First-principles data

SnAl2 (Pnnm) | r2SCAN | formation energy: 0.38 eV/atom
TaSi5C5Sn (P3m1, #156) | LDA (remark: doubtful: it includes the strain energy of another functional's geometry) | formation energy: 0.19 eV/atom
HfSi4C5 (P3m1, #156) | PBE | formation energy: -0.15 eV/atom
H3Cu2O3Br (R-3m) | PBEsol | formation energy: -0.79 eV/atom; vs experimental value: CuBr2(Cu(OH)2)3 (phase not stated): formation enthalpy = -378.1 kcal/mol, or -0.9109 eV/atom (single crystal, 298 K)
LaCd4 (I4/mmm, #139) | PET-OMAD-S (machine-learned potential) | formation energy: -0.21 eV/atom
ordered AlP0.25As0.75 (Pmm2, #25) | LDA | formation energy: -0.50 eV/atom
PdCuSn8 (C222) | LDA (remark: doubtful: it includes the strain energy of another functional's geometry) | formation energy: -0.11 eV/atom
ordered Zr0.5Ti0.5C (R-3m, #166) | PBE (remark: doubtful: it includes the strain energy of another functional's geometry) | formation energy: -0.85 eV/atom
ordered Si0.5Ge0.5 (P6_3/mmc, #194) | optB88-vdW | formation energy: 0.46 eV/atom
RbTl7Mn2O6 (C2/m, #12) | PBE+U | formation energy: -0.98 eV/atom
LaRe2SiC (Cmcm) | PET-OMat-S (machine-learned potential) | formation energy: -0.43 eV/atom
WReS6 (P4/m, #83) | r²SCAN+rVV10 | formation energy: -0.30 eV/atom
PrMn8Co4 (I4/mmm, #139) | PBE | formation energy: 0.03 eV/atom
cubic gallium(III) antimonide | PBE | formation energy: -0.18 eV/atom; vs experimental value: formation enthalpy = -41.8 kJ/mol (298 K)
LuGaO3 (C2/m, #12) | SevenNet-0 (machine-learned potential) | formation energy: -2.82 eV/atom
cubic spinel zinc indate | r2SCAN | formation energy: -1.76 eV/atom
Ta2VN3 (P-6) | LAK | formation energy: -1.18 eV/atom
Ca3CrO4F (I4/mcm, #140) | PBE+U | formation energy: -3.04 eV/atom
MoSTe (P-3m1, #164) | PBE+D3(BJ) | formation energy: -0.57 eV/atom
RbLaSn2S6 (P4/mmm, #123) | PBE | formation energy: -0.82 eV/atom
ordered Ba0.5Sr0.5HfS3 (P-6m2, #187) | SevenNet-l3i5 (machine-learned potential) | formation energy: -1.75 eV/atom
TaNb2SbO10 (P4mm, #99) | PW91 (remark: doubtful: it includes the strain energy of another functional's geometry) | formation energy: -2.29 eV/atom
YGaAlN3 (Cm, #8) | PBEsol (remark: doubtful: it includes the strain energy of another functional's geometry) | formation energy: -1.16 eV/atom
W3NbS6Se2 (P3m1) | r2SCAN (remark: doubtful: it includes the strain energy of another functional's geometry) | formation energy: -0.86 eV/atom